AlC2Nb4Sn in P-6m2, no. 187 was studied in DFT-PBEsol (remark: without LO-TO splitting), where its top zone-centre optical mode equals 648 cm⁻¹.